We ran r2SCAN+rVV10 on AuIrI$_{4}$ in C2/c, No. 15 and found that its energy of formation is -0.1 eV/atom.
We ran r2SCAN shifted to the HSE06 gap on CsClF$_{4}$ in I4/mcm, No. 140 and found that its onset of direct absorption at 1 per μm is 5.83 eV, its calculated onset above band gap is 0.25 eV, its onset of direct absorption at 10 per μm is 6.58 eV, its direct absorption at 589 nm is 0.00 per μm and its efficiency of an ideal solar cell 0.5 μm thick by direct absorption is 0.0 %.
When Ti4Ir5Zn in P4/mmm is calculated with DFT (r2SCAN), the permittivity at 633 nm (ε1) is 9.9 and the permittivity at 633 nm (ε2) is 26.
We ran DFT (r2SCAN) on Sc$_{2}$NiPdBi$_{2}$ in Pm, No. 6 and found that its volume is 21 Å³/atom.
When Rb$_{2}$GaSb$_{2}$ in Pnma, No. 62 is calculated with r2SCAN+rVV10 shifted to the HSE06 gap, the refractive index at 589 nm (along a) is 4.12, the refractive index at 589 nm (along b) is 2.46 and the refractive index at 589 nm (along c) is 3.22.
When Ac2SeSF2 in P-3m1 is calculated with DFT (r2SCAN), the energy above hull is 7 meV/atom, the cohesive energy is 5.84 eV/atom, the density is 7.45 g/cm³ and the formation energy with spin-orbit coupling is -3.455 eV/atom.
We ran DFT (r2SCAN) on Ti$_{2}$Mn$_{2}$CoIrGe$_{2}$ in P-4m2, No. 115 and found that its elastic constant (C11) is 398 GPa, its elastic constant (C12) is 138 GPa, its elastic constant (C13) is 150 GPa, its elastic constant (C33) is 395 GPa, its elastic constant (C44) is 129 GPa and its elastic constant (C66) is 122 GPa.
When 6R-CaSi$_{2}$ is calculated with DFT (r2SCAN), the colour CIELAB (L*) is 71, the colour CIELAB (a*) is -2, the colour CIELAB (b*) is -3 and the colour CIELAB (C*) is 4.